CaPt<sub>3</sub>Al<sub>2</sub> (P6/mmm), neutral Ca self-interstitial (Ca<sub>i</sub>), 36-atom cell by DFT (r2SCAN) => density of states within about 0.4 eV of the Fermi energy 0.273 states/eV per atom
L12 PdCu<sub>3</sub>, substitutional Ta impurity at the Cu site (Ta<sub>Cu</sub>), 1 in 24 by DFT (PBEsol) => density of states within about 0.4 eV of the Fermi energy 0.316 states/eV per atom
indium monotelluride (Fm-3m), substitutional W impurity at the In site (W<sub>In</sub>), 1 in 16 by DFT (r2SCAN) => substitution energy E<sub>sub</sub> 2.4 eV
Bi<sub>3</sub>NbO<sub>7</sub> (C222<sub>1</sub>), neutral Bi antisite on the Nb site (Bi<sub>Nb</sub>), 44-atom cell, from the pure elements by vdW-DF2 (remark: doubtful: it includes the strain energy of another functional's geometry) => formation enthalpy 9.5 eV
ScHfPd6 (P4/mmm) by SG4 (remark: doubtful: the average over energy may be far from the value at the Fermi level itself, and can even change the other way) => density of states within about 0.4 eV of the Fermi energy 0.402 states/eV per atom
In<sub>5</sub>NP<sub>4</sub> (I-4), substitutional Si impurity at the P site (Si<sub>P</sub>), 1 in 16 by DFT (r2SCAN) => calculated largest energy gap near the Fermi level 0.408 eV, calculated HOMO-LUMO gap 0.000 eV
TaZn<sub>7</sub> (Fm-3m) by DFT (r2SCAN) => lattice parameter a 7.793 Å
PtAuAg<sub>2</sub> (11-20) (P-6m2), 4.2 Å film by DFT (PBEsol) => work function Φ 4.9 eV
Ti<sub>3</sub>Pt<sub>2</sub>Ni (P2<sub>1</sub>/m) by DFT (PBEsol) => formation energy -0.8 eV per atom
CsGdMnSe<sub>3</sub> (Cmcm), neutral Cs vacancy defect (Vac<sub>Cs</sub>), 36-atom cell by DFT (PBEsol) (remark: not the ground state) => mean outward NN displacement Δr around the defect -0.008 Å, maximum displacement of a host atom from its unrelaxed position 0.185 Å
MgPt<sub>4</sub>PdSb (P4/mmm), neutral Pd antisite on the Mg site (Pd<sub>Mg</sub>), 28-atom cell by optB88-vdW => density of states within about 0.4 eV of the Fermi energy 0.553 states/eV per atom
Zr<sub>2</sub>Ru<sub>3</sub>PdSi<sub>3</sub> (010) (Amm2), 5.4 Å film by DFT (PBEsol) => density of states within about 0.2 eV of the Fermi energy 0.792 states/eV per atom